Computed values

Formula & Symmetry & System & Method & Remark & Result & observed \\
\hline
tetragonal La2Zn3Ga4Sn intermetallic & P-4m2, tetragonal & - & DFT (r2SCAN) & - & G-modulus 30.3 GPa; tensile modulus 80.0 GPa; A^U 0.45 & - \\
tetragonal strontium cobalt nickel arsenide SrCoNiAs2 & I-4m2, tetragonal & - & r²SCAN + spin-orbit coupling & - & magnetocrystalline anisotropy constant -0.31 MJ/m³; magnetic anisotropy energy (MAE) -0.18 meV per magnetic atom & - \\
In2O3(100) covered by HfH2(112) & - & - & r²SCAN+rVV10 & this method failed a lab check: work of separation & separation work 2.86 J/m2 & - \\
monoclinic yttrium gold sulfide YAuS2 & C2/c, monoclinic & - & r²SCAN+rVV10 & - & EFG V_zz (Au) -48.2 ×10²¹ V/m²; Au quadrupolar asymmetry parameter η_Q 0.11; magnitude of the Au quadrupole coupling constant 637 MHz; maximum gold nuclear quadrupole resonance (NQR) frequency 319 MHz & - \\
monoclinic La4IrNSe2 & P2/m, monoclinic & Mössbauer hyperfine parameters of 193Ir & r²SCAN+rVV10 & - & nuclear quadrupole splitting of Ir 6.25 mm/s; EFG V_zz (Ir) 40.0 ×10²¹ V/m²; Ir quadrupolar asymmetry parameter η_Q 0.26 & - \\
TmAcWO6 & P312 & W on Tm's site & r²SCAN with HSE06 band edges & further charges may be stable; 4f levels left out & E(1+/2+) - E_VBM 3.37 eV; E_CBM - E(1+/2+) 1.30 eV; E(0/1+) - E_VBM 3.82 eV; donor ionization energy (0/1+) 0.86 eV; acceptor ionization energy (1−/0) 4.23 eV; E_CBM - E(1−/0) 0.45 eV & - \\
BaAuZn & P63/mmc & - & DFT (r2SCAN) & - & magnitude of the Au quadrupole coupling constant 346 MHz; maximum gold nuclear quadrupole resonance (NQR) frequency 173 MHz & - \\
monoclinic Ag3Sc(AsO4)2 & C2/m, monoclinic & - & GW (G0W0@r²SCAN) & - & computed minimum direct band gap 3.66 eV; Z_VBM 0.76; quasiparticle weight at the conduction band minimum 0.82; computed band gap including spin-orbit coupling 3.40 eV; computed min. direct gap (incl. SOC) 3.62 eV & - \\
ScTi2VO6 & P1 & - & r²SCAN+U & - & root-mean-square displacement of Sc along one axis at 0 K 0.041 Å; root-mean-square displacement of Ti along one axis at 0 K 0.039 Å; root-mean-square displacement of V along one axis at 0 K 0.039 Å; root-mean-square displacement of O along one axis at 0 K 0.054 Å & - \\
P21212 Pd7Se4(010) on Fm-3m GeTe(110) & - & - & r²SCAN+rVV10 & this method failed a lab check: work of separation & separation work 1.37 J/m2 & - \\
Sc5Mg2Co2Pd & P4/mbm & - & r²SCAN + spin-orbit coupling & - & magnetocrystalline anisotropy constant -0.13 MJ/m³; magnetic anisotropy energy (MAE) -0.081 meV per magnetic atom & - \\
Cu2HfSe3 & C2/m & - & r²SCAN + spin-orbit coupling & The undoped crystal's own electrons and holes change the coefficient by 10 μV/K or more up to 10¹⁸ per cm³ at 600 K and up to 10¹⁹ at 900 K, and the second set's often at heavier doping and lower temperature too. Those values, of which some even have their sign reversed, hang on the gap, and on giving electrons and holes the same relaxation time. r2SCAN usually makes a gap too narrow & intrinsic Seebeck coefficient along the least conductive principal axis at 300 K -187 μV K⁻¹; intrinsic Seebeck coefficient along the least conductive principal axis at 600 K -105 μV K⁻¹; intrinsic Seebeck coefficient along the least conductive principal axis at 900 K 7 μV K⁻¹ & - \\
Ba5AgAu & P21/m & - & DFT (r2SCAN) & - & EFG V_zz (Ag) -3.91 ×10²¹ V/m²; Ag quadrupolar asymmetry parameter η_Q 0.00; EFG V_zz (Au) -16.4 ×10²¹ V/m²; Au quadrupolar asymmetry parameter η_Q 0.14; magnitude of the Au quadrupole coupling constant 217 MHz; maximum gold nuclear quadrupole resonance (NQR) frequency 109 MHz & - \\
WSi2(110)/single-layer BiOCl contact & - & - & r²SCAN+rVV10 with HSE06 band edges & the sheet didn't stay whole; this method failed a lab check: a barrier's change between two contacts, against spectra & barrier height Φ_Bn -0.559 eV & - \\
RbVF4·2H2O & C2/c & at 300 K & r²SCAN+U & - & heat-capacity-weighted anharmonic linewidth (% of frequency) 5.8 & - \\
tetragonal strontium iridium oxide Sr3Ir2O7 & I4/mmm, tetragonal & - & DFT (r2SCAN) & - & EFG V_zz (Ir) -5.31 ×10²¹ V/m²; Ir quadrupolar asymmetry parameter η_Q 0.00; magnitude of the Ir quadrupole coupling constant 105 MHz; maximum iridium nuclear quadrupole resonance (NQR) frequency 52.4 MHz & - \\
C34H26O4 & P-1 & - & r²SCAN+rVV10 shifted to the HSE06 gap & - & real refractive index (589 nm) 1.88 & - \\
YAuSe2 & Ama2 & - & DFT (r2SCAN) & - & EFG V_zz (Au) -28.7 ×10²¹ V/m²; Au quadrupolar asymmetry parameter η_Q 0.64; magnitude of the Au quadrupole coupling constant 379 MHz; maximum gold nuclear quadrupole resonance (NQR) frequency 202 MHz & - \\
tetragonal vanadium germanide V5Ge3 & I4/mcm, tetragonal & - & r²SCAN + spin-orbit coupling & - & magnetocrystalline anisotropy constant 0.13 MJ/m³; magnetic anisotropy energy (MAE) 0.022 meV per magnetic atom & - \\
triclinic mercury cadmium fluoride Hg2CdF8 & P-1, triclinic & - & r²SCAN+rVV10 & - & EFG V_zz (Hg) 13.7 ×10²¹ V/m²; Hg quadrupolar asymmetry parameter η_Q 0.24; magnitude of the Hg quadrupole coupling constant 128 MHz; maximum mercury nuclear quadrupole resonance (NQR) frequency 64.6 MHz & - \\
monoclinic iron aluminum silicide FeAl2Si2 & C2/m, monoclinic & - & DFT (r2SCAN) & - & D(E_F) 0.26 per eV per atom & - \\
a-Sb–Te–Se (29 at.% Sb, 63 at.% Te and 8 at.% Se) & - & - & r²SCAN with HSE06's shift & a learned potential made the glass; this method failed a lab check: Tauc gap, between like materials & computed optical band gap E_g from the Tauc plot 0.655 eV & - \\
orthorhombic barium gold tin selenide Ba2AuSnSe5 & Cmc2_1, orthorhombic & - & r²SCAN+rVV10 & - & EFG V_zz (Au) 27.7 ×10²¹ V/m²; Au quadrupolar asymmetry parameter η_Q 0.99; magnitude of the Au quadrupole coupling constant 366 MHz; maximum gold nuclear quadrupole resonance (NQR) frequency 211 MHz & - \\
rhodium(III) oxide(II) & - & Mn_Rh, in the growth that favours it most & r²SCAN with HSE06 band edges & further charges may be stable & energy of defect formation with the Fermi level at the gap centre 0.48 eV & - \\
berthierite (FeSb2S4) & Pnma & - & DFT (r2SCAN) & - & mean on-site interatomic force constant (IFC) for Fe 71 N/m; mean on-site interatomic force constant (IFC) for Sb 127 N/m; mean on-site interatomic force constant (IFC) for S 102 N/m & - \\
orthorhombic CoNiPt2 intermetallic & Cmmm, orthorhombic & - & r²SCAN + spin-orbit coupling & - & Ni orbital moment for magnetization along the c axis 0.029 Bohr magnetons; Pt orbital moment for magnetization along the c axis 0.105 Bohr magnetons; m_orb(Co) for M ∥ a 0.065 Bohr magnetons; m_orb(Ni) for M ∥ a 0.023 Bohr magnetons & - \\
Hf3GeO8 & P-43m & Cr on Hf's site & r²SCAN with HSE06 band edges & - & E_CBM - E(4−/2−) 0.40 eV & - \\
orthorhombic Mo2CoIr5 intermetallic & Amm2, orthorhombic & - & r²SCAN + spin-orbit coupling & - & magnetocrystalline anisotropy constant 0.32 MJ/m³; magnetic anisotropy energy (MAE) 0.22 meV per magnetic atom & - \\
chalcopyrite silver gallium sulfide & - & on the r2SCAN structure & G0W0@HSE06 & - & computed band gap 2.85 eV & band gap 2.56 eV \\
tetragonal Sr2Pt3AuGa4 intermetallic & P-4m2, tetragonal & - & DFT (r2SCAN) & - & magnitude of the Au quadrupole coupling constant 263 MHz; maximum gold nuclear quadrupole resonance (NQR) frequency 132 MHz & - \\
monoclinic K8I3Br4 & C2/m, monoclinic & - & hybrid DFT (HSE06) & - & computed minimum direct band gap 0.86 eV; computed band gap including spin-orbit coupling 0.56 eV & - \\
orthorhombic TiV2Co intermetallic & Immm, orthorhombic & - & r²SCAN + spin-orbit coupling & - & magnetocrystalline anisotropy constant 0.0049 MJ/m³; magnetic anisotropy energy (MAE) 0.0016 meV per magnetic atom & - \\